First-principles data

As1 Be1 Li1 (P4/nmm, No. 129) | r2SCAN | bulk modulus: 57 GPa
F6 K2 Mg1 Zn1 (P4/mmm, No. 123) | r2SCAN | bulk modulus: 81 GPa